DFT results

Q: What does r2SCAN give for a (1 3 2) slab of GaNb3N (Cmcm)?
A: The surface energy per unit area is 2.3 J m⁻².

Task: estimate the r2SCAN result for a (2 0 1) slab of HgSm2O4 (C2/m).
Answer: surface energy per unit area 0.7 J m⁻²